First-principles data

Ba2RuAlO6 in Fm-3m, +1.5% shear strain between [110] and [001] | HSE06 (remark: not the ground state) | largest spin moment on one atom: 1.771 μB | energy relative to the unstrained cell: 1.169 meV/atom | shear stress: 2.052 GPa
La2GaFeO6 in R-3 | optB86b-vdW (remark: not the ground state) | net magnetic moment: 0.50 μB per atom
Cd3ZnSe4 in P-4m2 | Stillinger-Weber (force field) | shear modulus (Hill average): 30.17 GPa | Young's modulus (Hill average): 76.81 GPa | elastic constant C11: 104.0 GPa | elastic constant C12: 28.78 GPa | elastic constant C13: 38.67 GPa | elastic constant C33: 87.37 GPa
orthorhombic CoCuRuW in Pmmm | PET-OMat-S (machine-learned potential) | shear modulus (Hill average): 101.1 GPa | Young's modulus (Hill average): 266.4 GPa | Poisson's ratio (Hill average): 0.317 | longitudinal speed of sound in a polycrystal: 5.386 km/s | transverse speed of sound in a polycrystal: 2.789 km/s | elastic Debye temperature: 395.2 K